{"formula": "reaction RhO(EtCp)* → RhO* + (EtCp)* on Rh(111)", "xc": "rev-vdW-DF2", "remark": "DFT didn't follow the whole path", "TS Rh···C distance (bond cleavage) [Å]": 2.92, "ν_imag of the transition state (magnitude, slab frozen) [cm-1]": 36, "net adsorbate charge at the transition state from Bader analysis [e]": -0.74, "zero-point energy correction to the forward activation energy [eV]": -0.11}
{"formula": "surface step Rh(C₂H₄)(ads) → Rh(ads) + C₂H₄(ads) on RhAl(110) with mixed Al/Rh termination", "xc": "rev-vdW-DF2", "TS Rh···C distance (bond cleavage) [Å]": 2.23, "ν_imag of the transition state (magnitude, slab frozen) [cm-1]": 88, "net adsorbate charge at the transition state from Bader analysis [e]": -0.99, "zero-point energy correction to the forward activation energy [eV]": -0.05}